Calculated properties

With r2SCAN+rVV10, we obtain for CsRbCdCl<sub>4</sub> (I4mm) a mean Bader charge (Cs) of 0.87 e, a mean Bader charge (Rb) of 0.88 e, a mean Bader charge (Cd) of 1.22 e and a mean Bader charge (Cl) of -0.74 e.

With r2SCAN meta-GGA, we obtain for SrRuSi<sub>2</sub> (P2<sub>1</sub>/m) an electrons per atom (filled shells, Ru 4d) of 7.7, a band centre from the Fermi level (filled shells, Ru 4d) of -2.49 eV, an electrons per atom (filled shells, Si 3p) of 3.0 and a band centre from the Fermi level (filled shells, Si 3p) of -3.10 eV.

Calculations on CaV<sub>2</sub>O<sub>5</sub> (Pmmn) with r2SCAN+U yield a mean Bader charge (Ca) of 1.64 e, a mean Bader charge (V) of 2.13 e and a mean Bader charge (O) of -1.18 e.

Calculations on C<sub>30</sub>H<sub>16</sub>CuN<sub>6</sub>O<sub>2</sub> (P-1) with r2SCAN+rVV10 yield a quadrupole coupling size (O) of 7.14 MHz and a highest NQR line (O) of 2.09 MHz.

Calculations on SrNiSn<sub>3</sub> (Cmmm) with r2SCAN meta-GGA yield a reflectance (450 nm) of 50 %, a reflectance (550 nm) of 51 %, a reflectance (633 nm) of 50 % and a reflectance (650 nm) of 50 %.

With r2SCAN+rVV10, we obtain for RbNi2Te3 (P-3m1) a volume of 28.6 Å³/atom.

With r2SCAN meta-GGA, we obtain for ordered CaIn<sub>0.5</sub>Al<sub>0.5</sub> (Amm2) an electrons per atom (filled shells, In 5s) of 1.4, a band centre from the Fermi level (filled shells, In 5s) of -5.56 eV, an electrons per atom (filled shells, In 5p) of 2.9, a band centre from the Fermi level (filled shells, In 5p) of -1.80 eV, an electrons per atom (filled shells, Al 3p) of 2.8 and a band centre from the Fermi level (filled shells, Al 3p) of -1.65 eV.

Calculations on Ca<sub>2</sub>Pt<sub>8</sub>P (Amm2) with r2SCAN meta-GGA yield a mean Bader basin volume (Ca) of 12.9 Å³, a mean Bader basin volume (Pt) of 19.9 Å³ and a mean Bader basin volume (P) of 13.0 Å³.

With r2SCAN meta-GGA, we obtain for Li<sub>4</sub>Ge<sub>5</sub>O<sub>12</sub> (P-1) a calculated least direct gap of 3.94 eV.

With r2SCAN meta-GGA, we obtain for MgIr<sub>4</sub>B<sub>4</sub> (P4<sub>2</sub>/nmc) a quadrupole coupling size (B) of 0.621 MHz and a highest NQR line (B) of 0.327 MHz.

With r2SCAN+rVV10, we obtain for Ba<sub>2</sub>MnHfSe<sub>5</sub> (Cmc2<sub>1</sub>) a nearest neighbours (Mn–Se) of 2.44 Å, a nearest neighbours (Hf–Se) of 2.60 Å and a nearest neighbours (Ba–Se) of 3.16 Å.

Calculations on Ga<sub>3</sub>BN<sub>4</sub> (Cm) with GW (G0W0@r2SCAN) yield a calculated least direct gap of 3.95 eV, a quasiparticle weight at valence top of 0.80, a quasiparticle weight at conduction bottom of 0.82, a calculated band gap with spin-orbit coupling of 3.95 eV and a calculated least direct gap with spin-orbit coupling of 3.95 eV.

Calculations on RbLiTlCl3 (P21/m) with HSE06 hybrid DFT yield a calculated least direct gap of 4.75 eV, a calculated band gap with spin-orbit coupling of 4.57 eV and a calculated least direct gap with spin-orbit coupling of 4.58 eV.

With r2SCAN+rVV10, we obtain for Ca3HgBr8 (R-3m) a mean Bader basin volume (Ca) of 13.6 Å³, a mean Bader basin volume (Hg) of 21.3 Å³ and a mean Bader basin volume (Br) of 39.0 Å³.

With r2SCAN meta-GGA, we obtain for NbMn4In (F-43m) an absorption of a small sphere in water (400 to 700 nm) of 13 μm²/μm³ and an absorption of a small sphere in water (700 to 1350 nm) of 3.6 μm²/μm³.

Calculations on Pt<sub>3</sub>Sb (I4/mmm) with r2SCAN meta-GGA yield an electrons per atom (filled shells, Pt 5d) of 9.1, a band centre from the Fermi level (filled shells, Pt 5d) of -3.41 eV, an electrons per atom (filled shells, Sb 5s) of 1.7, a band centre from the Fermi level (filled shells, Sb 5s) of -10.11 eV, an electrons per atom (filled shells, Sb 5p) of 3.0 and a band centre from the Fermi level (filled shells, Sb 5p) of -5.58 eV.

Calculations on Ca3YV4O12 (Pm) with r2SCAN+U yield a volume of 10.8 Å³/atom.

Calculations on Rb3Ac3ZrO8 (R-3m) with r2SCAN meta-GGA yield an electron density of states mass of 0.57 m_e, an effective density of conduction states at 300 K of 1.1e+19 per cm³, a distance to the next conduction band of 0.72 eV, a hole mass of 1.3 m_e, a hole density of states mass of 2.4 m_e and an effective density of valence states at 300 K of 9.5e+19 per cm³.

With r2SCAN+rVV10, we obtain for Ba4O3 (P-43m) a gap slope with pressure of 21.9 meV/GPa, a calculated gap slope with log volume of -0.78 eV, a calculated least direct gap slope with log volume of -0.47 eV and a hydrostatic bulk modulus of 35.5 GPa.

Calculations on MnPd<sub>6</sub>Sn (P4/mmm) with r2SCAN meta-GGA yield an electrons per atom (filled shells, Mn 3d) of 5.4, a band centre from the Fermi level (filled shells, Mn 3d) of -2.91 eV, an electrons per atom (filled shells, Pd 4d) of 9.4, a band centre from the Fermi level (filled shells, Pd 4d) of -2.67 eV, an electrons per atom (filled shells, Sn 5s) of 1.4 and a band centre from the Fermi level (filled shells, Sn 5s) of -7.70 eV.

With r2SCAN meta-GGA, we obtain for Fe<sub>5</sub>Rh<sub>3</sub> (Cmmm) a colour CIELAB (L*) of 79, a colour CIELAB (a*) of 1, a colour CIELAB (b*) of -3 and a colour CIELAB (C*) of 3.

Calculations on BiCu<sub>2</sub>Se<sub>3</sub> (C2/m) with r2SCAN+rVV10 yield an interband ε2 (3 eV) of 12 and an interband ε2 (5 eV) of 8.0.

Calculations on Cu<sub>3</sub>BrCl<sub>3</sub> (P6<sub>3</sub>/m) with r2SCAN+U+rVV10 yield a net moment of 0.04 μB/atom.

With r2SCAN+rVV10, we obtain for TiH2Se2 (C2/m) a reflectance (450 nm) of 23 %, a reflectance (550 nm) of 22 %, a reflectance (633 nm) of 39 % and a reflectance (650 nm) of 42 %.

Calculations on C6H6MnO6S (Pnma) with r2SCAN+rVV10 shifted to the HSE06 gap yield an onset of direct absorption at 1 per μm of 3.07 eV, a calculated onset above band gap of 0.03 eV, an onset of direct absorption at 10 per μm of 3.30 eV, a direct absorption at 589 nm of 0.00 per μm and an efficiency of an ideal solar cell 0.5 μm thick by direct absorption of 3.7 %.

Calculations on BaSrMgBi<sub>2</sub> (Cmc2<sub>1</sub>) with r2SCAN+rVV10 shifted to the HSE06 gap yield a calculated onset above band gap of 0.18 eV, an onset of direct absorption at 10 per μm of 1.88 eV, a direct absorption at 589 nm of 20 per μm and an efficiency of an ideal solar cell 0.5 μm thick by direct absorption of 22.8 %.

With r2SCAN meta-GGA, we obtain for Y3Rh2Pt (P4/mmm) an energy of formation of -1.01 eV/atom.

With r2SCAN+rVV10 shifted to the HSE06 gap, we obtain for YbBrCl2 (C2/m) a refractive index at long wavelengths of 1.83, an electronic permittivity of 3.34, a refractive index at 589 nm of 1.92, a birefringence at long wavelengths of 0.087, a birefringence at 589 nm of 0.130 and a Abbe number of 7.9.

With HSE06 hybrid DFT, we obtain for C<sub>4</sub>H<sub>12</sub>Si (Pnma) a calculated least direct gap of 7.21 eV and a calculated band gap with spin-orbit coupling of 7.21 eV.

Calculations on Li2TiV2O6 (P-1) with r2SCAN+U yield a distance to the next valence band of its spin of 0.01 eV.

With r2SCAN+U+rVV10, we obtain for CuNpI<sub>6</sub> (C2/m) a net moment of 0.25 μB/atom.

With r2SCAN meta-GGA, we obtain for Ho2ZrS5 (Pnma) an electron density of states mass of 0.92 m_e, an effective density of conduction states at 300 K of 2.2e+19 per cm³, a distance to the next conduction band of 0.27 eV, a hole mass of 0.71 m_e, a hole density of states mass of 0.68 m_e and an effective density of valence states at 300 K of 1.4e+19 per cm³.